Simulation summary

| Formula | Symmetry | Method | Remark | Formation energy referenced to the C2/m phases of Sc5SiSe5 and Sc5SiS5 [meV atom⁻¹] |
|---|---|---|---|---|
| Sc5SiSe2S3 | C2/m | OFR2 | doubtful: it includes the strain energy of another functional's geometry | 11.51 |